Simulation summary

## vanadium sulfide (VS$_2$) (Pa$\bar{3}$)
HSE06+D3(BJ) results
magnetization M: 1.00 μB per atom

## Na6FeS4 (P63mc)
SOGGA results
magnetization M: 0.36 μB per atom

## ZrVS$_2$Se$_2$ (P$\bar{3}$m1), -2% (0001) biaxial strain
rev-vdW-DF2 results
magnetization M: 0.14 μB per atom

## magnesium cadmium copper oxide (MgCd$_2$Cu$_2$O$_5$) (Cm)
r²SCAN results
remark: not the ground state
magnetization M: 0.20 μB per atom